Calculated properties

formula	space group	system	functional	remark	result
Cu3Au-type Ni3Pt	-	+1% biaxial strain in the (110) plane	MEAM (force field)	-	lowest optical phonon frequency at Γ (imaginary shown as negative) 155.7 1/cm
Zn2SrBaO2S2	P3m1	-	DFT-PBEsol	-	conduction-band effective mass 0.25 m0
intermetallic Ag4Zn2InGa	Cmmm	-	PBEsol+D3	doubtful: it includes the strain energy of another functional's geometry	formation energy per atom -0.09 eV per atom
Ba4P2ClBr	P2/m	-	r²SCAN+D3(BJ)-ATM	-	static εr 13.7